| formula | symmetry | system | theory | result | experiment |
|---|---|---|---|---|---|
| Cu2FeSiS4 | Pmn21 | spins parallel | PBEsol | calculated bandgap 0.0 eV | - |
| hexagonal LiI | P6_3/mmc | - | vdW-DF-C09 | calculated bandgap 4.5 eV | LiI (Fm-3m): band gap 5.9 eV |
| Co4NiCu5 | P3m1 | - | HSE06 | density of electronic states g(E) within roughly 0.2 eV on either side of the Fermi level 0.358 states/eV per atom; spin polarization near the Fermi level -37.01 %; highest spin moment of any atom 2.131 μB | - |
| cubic CaSiO3 perovskite | - | - | HISS | calculated lowest direct bandgap 8.431 eV; G_VRH 179.7 GPa; E_VRH 438.0 GPa; elastic stiffness constant C11 416.3 GPa; elastic stiffness constant C12 181.3 GPa; elastic stiffness constant C44 239.0 GPa | - |